Calculated properties

compound; space group; theory; remark; mixing energy relative to V and Cr in the Im-3m structure [meV per atom]
V3Cr; Fm-3m; DFT-PBEsol; doubtful; -35.15